Simulation summary

r²SCAN gives a Zn atom (neighbours O at 2.00 and 2.08 Å; H at 1.72 Å; nearest metal Zn at 2.65 Å; 1.62 Å from the defect) at an O vacancy holding one H (charge -1; as H on metal; the missing O was bonded to 4 Zn; nearest metals Zn at 1.6 Å, Zn at 1.8 Å, Zn at 1.8 Å, Zn at 2.5 Å and Zn at 3.4 Å) in amorphous Ga-Zn-O with Ga:Zn = 1:5 (remark: not checked against measurements; a learned potential made the glass; metals trap two of the electrons, and in HSE06 such forms are almost never as stable as charge +1; without the cell's charged background, about 0.2 eV higher per unit of positive charge; with the core hole its sign may differ) an initial-state Zn 1s core-level binding energy shift relative to the Zn average in the defect-free film of 0.93 eV and a Zn 1s BE shift (initial state only, same atom, defective minus pristine) of 0.43 eV.
r²SCAN gives a Zn atom (bonded to 5 O; 3.49 Å from the defect) at interstitial H (charge -1; as H on metal; nearest metals Zn at 1.9 Å, In at 1.9 Å, Zn at 1.9 Å, Zn at 3.2 Å and Zn at 3.2 Å) in amorphous In-Zn-O with In:Zn = 1:2 (remark: not checked against measurements; a learned potential made the glass; usually not the lowest form at this charge; includes a lasting rearrangement of the glass; without the cell's charged background, about 0.2 eV higher per unit of positive charge; with the core hole its sign may differ) an initial-state Zn 1s core-level binding energy shift relative to the Zn average in the defect-free film of 0.38 eV and a Zn 1s BE shift (initial state only, same atom, defective minus pristine) of 0.07 eV.
r²SCAN gives a Zn atom (bonded to 4 O; 3.94 Å from the defect) at an O vacancy (charge +2; the missing O was bonded to 1 Ga and 2 Zn; nearest metals Zn at 2.5 Å, Zn at 2.5 Å, Ga at 2.8 Å, Ga at 3.1 Å and Ga at 3.4 Å) in amorphous Ga-Zn oxide (Ga:Zn = 1:1) (remark: not checked against measurements; a learned potential made the glass; includes a lasting rearrangement of the glass; without the cell's charged background, about 0.2 eV higher per unit of positive charge; with the core hole its sign may differ) an initial-state Zn 1s core-level binding energy shift relative to the Zn average in the defect-free film of -0.14 eV and a Zn 1s BE shift (initial state only, same atom, defective minus pristine) of -0.24 eV.
r²SCAN predicts that a Zn atom (neighbours O at 1.88, 1.92, 1.99 and 2.04 Å; nearest metal Zn at 2.94 Å; 2.89 Å from the defect) at an O vacancy (charge +2; the missing O was bonded to 1 Ga and 3 Zn; nearest metals Zn at 2.5 Å, Zn at 2.7 Å, Zn at 2.8 Å, Zn at 2.9 Å and Ga at 3.0 Å) in amorphous Ga-Zn oxide (Ga:Zn = 1:2) (remark: not checked against measurements; a learned potential made the glass; includes a lasting rearrangement of the glass; without the cell's charged background, about 0.2 eV higher per unit of positive charge; with the core hole its sign may differ) has an initial-state Zn 1s core-level binding energy shift relative to the Zn average in the defect-free film of -0.95 eV and a Zn 1s BE shift (initial state only, same atom, defective minus pristine) of -0.59 eV.
r²SCAN predicts that a Zn atom (bonded to 4 O; 3.42 Å from the defect) at interstitial H (charge -1; as H on metal; nearest metals Zn at 1.7 Å, In at 1.9 Å, In at 2.8 Å, Zn at 2.8 Å and Zn at 2.9 Å) in amorphous In-Zn-O with In:Zn = 1:5 (remark: not checked against measurements; a learned potential made the glass; usually not the lowest form at this charge; without the cell's charged background, about 0.2 eV higher per unit of positive charge; with the core hole its sign may differ) has an initial-state Zn 1s core-level binding energy shift relative to the Zn average in the defect-free film of -0.41 eV and a Zn 1s BE shift (initial state only, same atom, defective minus pristine) of 0.00 eV.